Simulation summary

When a selenium-for-tellurium substitution (SeTe) (site 2 of 2) in SrAl2Te4 in Cccm (1/24 substitution) is calculated with HSE06, the calculated maximum gap around the Fermi energy is 2.312 eV and the calculated energy of the lowest unoccupied state relative to the highest occupied state is 2.312 eV.

We ran r²SCAN on a neutral oxygen interstitial (O_i) in BaNi4Au8 in I4/mmm (simulation box of 26 atoms) and found that its greatest distance moved by any host atom is 0.281 angstrom.